Computed values

r2SCAN run on Cd₂Hg₂SeTe₃ in R3m, rhombohedral finished: cell length a = 4.582 Å, unit cell dimension c = 44.67 Å, ρ = 6.673 g/cm^3, mean NN distance = 2.772 Å, shortest interatomic distance = 2.651 Å
MACE-MPA-0 (machine-learned potential) run on TaNbMo₂Al₁₂ in Pmmm, orthorhombic finished: B_0 = 159 GPa
LDA run on (1 1 0)-oriented CoNiAl₂ surface in P4/mmm, tetragonal, 7.9 Å film finished: mean NN distance = 2.388 Å, vertical distance between the film's topmost and bottommost nuclei = 6.161 Å, shortest interatomic distance = 2.342 Å
r2SCAN run on SiGe3 in P-4m2 finished: ρ = 4.635 g/cm^3, mean NN distance = 2.419 Å, average distance from Si to its 4 nearest neighbors = 2.409 Å, average distance from Ge to its 4 nearest neighbors = 2.434 Å